Computed values

Task: estimate the r2SCAN+rVV10 result for a surface Ti atom (bonded to 5 N, and to Cl of the adsorbate; 0.1 Å above the adsorbate-free surface's top heavy atom) beside the adsorbed product of the step TiCl4 → TiCl3* + Cl* on bare (100) face of TiN (coverage 0.86 × 10¹⁴ cm⁻²) (remark: not fully relaxed in its magnetic state; the product may have lower forms).
Answer: minimum Ti–N bond length 2.06 Å, longest Ti–N bond length 2.22 Å and interatomic distance of the Ti-Cl bond (substrate to adsorbate) 2.33 Å